{"formula": "bare Ru(0001) surface", "case": "reaction Hf(MeCp)2Me(OMe) → C14H19HfO* + H* (by C-H scission; Hf(MeCp)2Me(OMe) = methoxo(methyl)bis(methylcyclopentadienyl)hafnium) at a full inhibitor layer of butylphosphonic acid (bound by BuPO3H2 → PC4H10O3* + ½ H2; 5.7 per nm²), less one molecule per cell,, surface cell area 1.57 nm², p = 10 Pa", "xc": "transition-state theory on r2SCAN+rVV10", "remark": "not checked against measurements; a higher saddle may lie on the way; a product has no bond to the surface, and might desorb; an unconfirmed saddle; the reference layer relaxed to a lower form; with estimated vibrations", "base-10 logarithm of the reverse rate coefficient in s⁻¹ at 250 °C": -5.9}
{"formula": "bare W(110)", "case": "reaction HfCl4 → HfCl3* + Cl* at a full inhibitor layer of C6H6 (bound by C6H6 → C6H5* + ½ H2; 2.7 per nm²), less one molecule per cell,, 1.48 nm² cell, gas at 10 Pa", "xc": "transition-state theory on rev-vdW-DF2//r2SCAN+rVV10", "remark": "not checked against measurements; from a constrained structure, not a true saddle; its electronic state is in doubt; with estimated vibrations", "base-10 logarithm of the reverse rate coefficient in s⁻¹ at 250 °C": 12.0}
{"formula": "a-Al₂O₃ (7.2 OH/nm²)", "case": "reaction C5HF6O2* + H2 → Hhfac + H* at a full inhibitor layer of hexafluoroacetylacetone (enol) (bound by Hhfac + OH* → C5HO2F6* + H2O; 2.7 per nm²), surface cell area 1.11 nm², p = 10 Pa", "xc": "transition-state theory on optB88-vdW//r2SCAN+rVV10", "remark": "r2SCAN+rVV10 missed its lab check on layers' densities and losses; one patch of a glass that a learned potential made; the slab has a lower form", "base-10 logarithm of the reverse rate coefficient in s⁻¹ at 250 °C": 12.4, "E_a,des of the gaseous product at 250 °C (Arrhenius) [eV]": 0.68, "log10 of the rate coefficient for desorption of the gaseous product in s⁻¹ at 250 °C": 11.4, "base-10 logarithm of the reactive sticking coefficient, 250 °C": -21.1}
{"formula": "bare Mo(110)", "case": "reaction Hf(MeCp)2Me(OMe) → Hf(MeCp)2(OMe)* + Me* (Hf(MeCp)2Me(OMe) = methoxo(methyl)bis(methylcyclopentadienyl)hafnium), 1.12 nm² cell, gas at 10 Pa", "xc": "transition-state theory on optB88-vdW//r2SCAN+rVV10", "remark": "r2SCAN+rVV10 missed its lab check on sticking probabilities; with estimated vibrations", "base-10 logarithm of the reverse rate coefficient in s⁻¹ at 250 °C": -3.0, "base-10 logarithm of the reactive sticking coefficient, 250 °C": 0.0}